DFT results

Al3InAs4 [Cm], (010) face, 8.2 Å film
functional: PBEsol
conduction band minimum below the vacuum level: 4.21 eV

ScTeCl, silicon at the scandium position (Si_Sc) in a sheet, under +1% of biaxial strain in its plane, 8.33% Si
functional: PBEsol
remark: doubtful
conduction band minimum below the vacuum level: 4.16 eV

SnSi4C5 [R3m], neutral tin-site vacancy (V_Sn), 40-atom cell
functional: vdW-DF2
remark: doubtful: the moment doesn't fit the electron count, so bands are partly filled on this k-mesh
net spin magnetic moment per cell: 1.125 μB
largest atomic spin magnetic moment: 0.555 μB

GaAl3P4 [P-43m]
functional: GW (G0W0 from PBE)
calculated band gap: 2.23 eV